tetragonal BeGeSb2 [I-42d] by r2SCAN+rVV10 (remark: without LO-TO splitting) -> highest phonon wavenumber at q = 0 (without LO–TO splitting) 503 cm^-1
orthorhombic Tl2GeO3 [Cmc2_1] by r2SCAN+rVV10 (remark: without LO-TO splitting) -> highest phonon wavenumber at q = 0 (without LO–TO splitting) 791 cm^-1
KCuF3 [P4/mbm] by r2SCAN (remark: without LO-TO splitting) -> highest phonon wavenumber at q = 0 (without LO–TO splitting) 493 cm^-1
tetragonal BeCdGe2P4 [I-4] by r2SCAN (remark: without LO-TO splitting) -> highest phonon wavenumber at q = 0 (without LO–TO splitting) 520 cm^-1
trigonal Ca3Fe3SbSi2O14 [P321] by r2SCAN+U (remark: has imaginary modes; without LO-TO splitting) -> highest phonon wavenumber at q = 0 (without LO–TO splitting) 983 cm^-1
hexagonal CaCuSb [P6_3/mmc] by r2SCAN (remark: without LO-TO splitting) -> highest phonon wavenumber at q = 0 (without LO–TO splitting) 224 cm^-1
BaCaFeF7 [P2/c] by r2SCAN+U (remark: without LO-TO splitting) -> highest phonon wavenumber at q = 0 (without LO–TO splitting) 590 cm^-1
ZnCrF6 [R-3] by r2SCAN+U (remark: without LO-TO splitting) -> highest phonon wavenumber at q = 0 (without LO–TO splitting) 643 cm^-1
monoclinic KLaGeSe4 [P2_1] by r2SCAN+rVV10 (remark: without LO-TO splitting) -> highest phonon wavenumber at q = 0 (without LO–TO splitting) 303 cm^-1
monoclinic ordered Sr0.2Ca0.8O [C2/m] by r2SCAN (remark: without LO-TO splitting) -> highest phonon wavenumber at q = 0 (without LO–TO splitting) 477 cm^-1
orthorhombic Rb2As3 [Fmmm] by r2SCAN+rVV10 (remark: without LO-TO splitting) -> highest phonon wavenumber at q = 0 (without LO–TO splitting) 288 cm^-1
rhombohedral TlBiSe2 [R-3m] by r2SCAN+rVV10 (remark: without LO-TO splitting) -> highest phonon wavenumber at q = 0 (without LO–TO splitting) 150 cm^-1
monoclinic LaAgW2O8 [C2/m] by r2SCAN (remark: has imaginary modes; without LO-TO splitting) -> highest phonon wavenumber at q = 0 (without LO–TO splitting) 936 cm^-1
tetragonal AgCuHgSnS4 [I-4] by r2SCAN (remark: without LO-TO splitting) -> highest phonon wavenumber at q = 0 (without LO–TO splitting) 334 cm^-1
cubic Y3Cu3Sb4 [I-43d] by r2SCAN (remark: without LO-TO splitting) -> highest phonon wavenumber at q = 0 (without LO–TO splitting) 204 cm^-1
orthorhombic GaSbO4 [Cmmm] by r2SCAN (remark: without LO-TO splitting) -> highest phonon wavenumber at q = 0 (without LO–TO splitting) 795 cm^-1